DFT results

| formula | system | method | remark | gallium-71 quadrupolar coupling C_Q [MHz] | EFG asymmetry parameter η |
|---|---|---|---|---|---|
| gallium zinc oxide (amorphous, 2 Ga per 1 Zn) | Ga atom (bonded to 4 O; 3.22 Å from the defect) at interstitial H (charge -1; as H on metal; nearest metals Ga at 1.6 Å, Zn at 1.8 Å, Ga at 3.0 Å, Ga at 3.1 Å and Ga at 3.2 Å) | r2SCAN | such values missed their lab check; a learned potential made the glass; usually not the lowest form at this charge; includes a lasting rearrangement of the glass | 15.7 | 0.81 |
| amorphous Ga-Zn oxide (Ga:Zn = 1:1) | Ga atom (with a share of the trapped electrons; neighbours O at 1.87, 1.92 and 2.12 Å; nearest metal Ga at 2.59 Å; 4.32 Å from the defect) at interstitial H (charge -1; as a hydroxyl; nearest metals Zn at 2.2 Å, Zn at 2.4 Å, Ga at 2.5 Å, Ga at 3.0 Å and Ga at 3.0 Å) | HSE06 on r2SCAN geometries | such values missed their lab check; a learned potential made the glass; metals trap two of the electrons; includes a lasting rearrangement of the glass | -34.7 | 0.88 |